scission of a ring bond in cyclo[CCH(O)CHCHCHCH]*, yielding CHCHCHCHCCHO*, on Ir(211) was studied in harmonic transition-state theory on r2SCAN+rVV10//rev-vdW-DF2 (remark: the same calculation in rev-vdW-DF2 missed its lab check on barriers), where its log10 of the rate constant of the forward reaction in s⁻¹ at 200 °C equals 6.9, its log10 of the rate constant of the forward reaction in s⁻¹ at 300 °C equals 8.2, its log10 of the rate constant of the forward reaction in s⁻¹ at 400 °C equals 9.1 and its 300 °C reverse rate constant, log10(k/s⁻¹) equals -1.7.
Within scalar-relativistic Hartree-Fock, a pair of neutral Cl and Ar atoms in vacuum (lowest unrestricted SCF solution located) (remark: unlike r2SCAN's) is found to have a net number of unpaired electrons at 0.7 Å of 5 and a net number of unpaired electrons at 0.8 Å of 3.
Bi on C's site in 3C-SiC (F-43m) was studied in HSE (remark: a further charge may be stable; this method missed its lab check), where its lower end of the stable charge-state range equals 0.00 e.
Within r²SCAN, AsRuZr (P-62m, #189) (structure optimized with r2SCAN) is found to have a Fermi velocity averaged over the Fermi surface of 2.66 ×10⁵ m/s.
gaseous ZrF4(py)⁻ (doublet, anion of: tetrafluoro(pyridine)zirconium) was studied in ωB97X-D3(BJ), where its energy of zero-point vibrations equals 2.614 eV.
Within rev-vdW-DF2, the reaction Ru(dmbd)(CO)3* + O* → Ru(CH3C(CH2)C(CH2)CH2)(CO)3* + OH* on Ru(10-15) (dmbd: 2,3-dimethylbutadiene) (remark: this method puts whole depositions too far uphill) is found to have a ΔE_r (each adsorbed species calculated separately) of -0.57 eV.
tetragonal P42/nmc ZrO2 with Te substituting 6.25% of the cations (fully relaxed Zr30Te2O64 supercell, one special quasi-random structure) was studied in r2SCAN+rVV10, where its effective number of nearest neighbors of Te equals 4.4, its mean Te bond length equals 2.057 Å, its effective number of nearest neighbors of Zr equals 6.5, its mean Zr bond length equals 2.150 Å, its effective number of nearest neighbors of O equals 3.2 and its mean O bond length equals 2.146 Å.
Within r2SCAN + T-matrix and Boltzmann transport, Pd substituting for Ga in zinc blende gallium arsenide (F-43m, #216) (N_defect = 1e20 cm^-3, charge state -1, free-carrier scattering omitted) (remark: this method missed its lab check on dopants that give free carriers; the defect's scattering is probably a little low; rough, as its electronic state depends on the k-points; rough, as an atom is too loosely held to be harmonic; sensitive to a small gap between the defect's levels) is found to have a lattice thermal conductivity reduction at 300 K of 55 % and an additional thermal resistivity at 300 K of 29 m K/kW.
Sb substituting for Si in low quartz (silica) (total spin moment of 1 μB in the 0 charge state and 0 μB in the -1 charge state, with a metastable structure in the 0 charge state) was studied in DD-r2SCAN, where its ΔQ (0/-1) equals 4.06 amu^½ Å and its largest atom displacement on changing charge state, 0/-1 equals 0.26 Å.
Within GGA-PBEsol, the band of the bend of OH bonded to two Al (the 3rd highest in wavenumber of 3 such; 2 modes per cell) at the reacting site before the step O-H* + MoF6 → O-MoF5* + HF on hydroxyl-terminated α-Al2O3(0001) (15.3 μ-OH/nm²) (1.4 nm² per periodic cell) (remark: not checked against measurements; less sure, as it couples to atoms that were held; rough, from few k-points) is found to have an infrared band strength per cell, summed over the two in-plane axes of 1200 km/mol.
Within LDA, wurtzite AlN with Zn on 16.7% of the cation sites and Zr on 16.7% of the cation sites ((0001) film at 0% biaxial strain, one quasi-random Al32Zn8Zr8N48 cell) (remark: not checked against measurements) is found to have a static dielectric constant perpendicular to c at fixed strain of 10.47 and an ε_∥(0) for E ∥ c at fixed strain of 14.53.
An O atom (bonded to 2 In, 1 Ga and 1 Zn; 3.59 Å from the defect) at an O vacancy (charge 0; the missing O was bonded to 3 In and 1 Zn; nearest metals In at 1.5 Å, In at 2.0 Å, In at 2.4 Å, Zn at 2.5 Å and Zn at 3.1 Å) in a-InGaZnO4 was studied in r²SCAN (remark: such values missed their lab check; a learned potential made the glass), where its oxygen-17 quadrupolar coupling C_Q equals -3.01 MHz and its asymmetry η_Q of the quadrupole coupling tensor equals 0.32.
Within RPBE//r2SCAN+rVV10, the reaction Al* + 3 F* + Hhfac(g) → AlF2(hfac)(g) + HF(g) at the added Al atom (originally bonded to 5 F) on α-AlF3(01-12) with one extra AlF3 formula unit (1.92 nm² slab cell) (remark: r2SCAN+rVV10 missed its lab check on which materials etch) is found to have an overall reaction energy, normalised to the number of atoms removed of 1.16 eV.
the production of OH⁻ plus Nb(OH) by dissociative attachment of a free electron to vapor-phase Nb(OH)2 was studied in CCSD(T)//ωB97X-D3(BJ) (remark: not checked against measurements), where its thermochemical reaction threshold ΔE(0 K) equals 3.91 eV.
A pair made of a Li interstitial and Ge at a substitutional site in silicon-I (charge +1, atom: Si with 3 Si at 2.35 to 2.39 Å, 1 Ge at 2.44 Å and 1 Li at 2.76 Å, 2.4 Å from the defect) was studied in PBEsol ΔSCF on r2SCAN geometries (remark: such values missed their lab check; one k-point can split like atoms by about 0.3 eV; the frozen core may make Si's shifts 10 to 20% too large), where its ΔE_B(Si 2p) relative to the perfect crystal equals 0.41 eV.
Within r²SCAN, a Mn interstitial in zirconia (ZrO2) (P42/nmc, #137) (remark: a lower state may be missing) is found to have a number of unpaired electrons (q = +7) of 2, a number of unpaired electrons (q = +6) of 3, a number of unpaired electrons (q = +4) of 3, a number of unpaired electrons (q = +3) of 2, a number of unpaired electrons (q = +1) of 4 and a number of unpaired electrons (q = 0) of 3.
Within PBEsol on r2SCAN+rVV10 geometries, SrTiO3 perovskite (I4cm phase, (001) film, biaxial strain of -2%, a ≤ b in pseudocubic notation) (remark: not checked against measurements) is found to have an average BEC of O along a of -3.24 e, an average Z*_bb(O) of -3.24 e and an average Born effective charge of O along the c axis of -2.93 e.
Within r2SCAN on r2SCAN+rVV10 geometries, an N atom (bonded to 2 C and Zr; one of 3 alike) of intact adsorbed Zr(NMe2)4 on amorphous Si3N4 (NH2: 4.3 nm⁻², NH: 4.3 nm⁻²) (adsorbed at an areal density of 0.86/nm²) (remark: one small patch, and a learned potential made the glass; the surface is metastable, as it has a lower form; partly dissociated, with a bond stretched by over 18%; a bond of the surface opens) is found to have an atoms-in-molecules (AIM) charge on N in the ground state of -1.28 e, a q_Bader(N) with the core hole (hole charge included) of -1.21 e, a Bader electron gain ΔN of the adsorbate in response to core ionization (overestimates the transferred charge) of 0.14 and a highest minus lowest initial-state N 1s core-level shift (CLS) among like atoms of 0.26 eV.
wurtzite-structure ZnO containing 8.33 at.% lithium and 8.33 at.% scandium relative to total cations (stress-free, Zn40Li4Sc4O48 SQS supercell, one configuration, monodomain) was studied in HSE (remark: not checked against measurements), where its stiffness coefficient C11 equals 192 GPa, its stiffness coefficient C12 equals 109 GPa, its stiffness coefficient C13 equals 90 GPa, its stiffness coefficient C33 equals 159 GPa and its stiffness coefficient C44 equals 42 GPa.
Within r²SCAN, ruthenium aluminide (RuAl) (Pm-3m, #221) (pure shear stress on the (110) plane in the [1-11] direction) is found to have an energy increase ΔE relative to the unsheared crystal at 1.4% shear strain of 0.8 meV per atom, an energy increase ΔE relative to the unsheared crystal at 3.5% shear strain of 5.2 meV per atom, an energy increase ΔE relative to the unsheared crystal at 7% shear strain of 20.7 meV per atom, an energy increase ΔE relative to the unsheared crystal at 10.5% shear strain of 46.4 meV per atom, an energy increase ΔE relative to the unsheared crystal at 14% shear strain of 81.6 meV per atom and an energy increase ΔE relative to the unsheared crystal at 17.5% shear strain of 125.3 meV per atom.
Within r2SCAN+rVV10//rev-vdW-DF2, Rh(CH3)Cl2* dissociation into RhCl2* and CH3* on Rh(111) (remark: the same calculation in rev-vdW-DF2 missed its lab check; the slab's lower magnetic state isn't used) is found to have a forward activation barrier from the adsorbed reactant of 0.34 eV.
Within HSE06 on r2SCAN geometries, an O atom (bonded to 2 In and 1 Ga at 1.82 to 2.12 Å) in non-crystalline In–Ga–Zn oxide with [In]:[Ga]:[Zn] = 2:1:1 (sample 7, generated by quenching, no defect introduced) (remark: such values missed their lab check; a learned potential made the glass; the sign means little, as η is near 1) is found to have an oxygen-17 quadrupolar coupling C_Q of -3.49 MHz.
Within LAK on r2SCAN geometries, an In atom (neighbours O at 2.09, 2.14, 2.20 and 2.24 Å; H at 1.82 Å; nearest metal Ga at 3.17 Å; 1.82 Å from the defect) at an O vacancy holding two H (charge +2; as one H on metal and a hydroxyl; the missing O was bonded to 3 In; nearest metals In at 1.8 Å, In at 2.5 Å, In at 2.7 Å, Zn at 3.3 Å and In at 3.5 Å) in non-crystalline In–Ga–Zn oxide with [In]:[Ga]:[Zn] = 3:1:1 (remark: such values missed their lab check, which had only other elements; a learned potential made the glass; the sign means little, as η is near 1) is found to have a C_Q (e²qQ/h) of ¹¹⁵In of -135 MHz and an asymmetry η_Q of the quadrupole coupling tensor of 0.97.
gaseous COF2⁺ (doublet, cation of: carbonyl fluoride) was studied in ωB97X-D3(BJ), where its ω_harm (mode 1 of 6, numbered by increasing wavenumber) equals 471 cm-1, its ω_harm (mode 2 of 6, numbered by increasing wavenumber) equals 562 cm-1, its ω_harm (mode 3 of 6, numbered by increasing wavenumber) equals 768 cm-1, its ω_harm (mode 4 of 6, numbered by increasing wavenumber) equals 1050 cm-1, its ω_harm (mode 5 of 6, numbered by increasing wavenumber) equals 1612 cm-1 and its ω_harm (mode 6 of 6, numbered by increasing wavenumber) equals 1638 cm-1.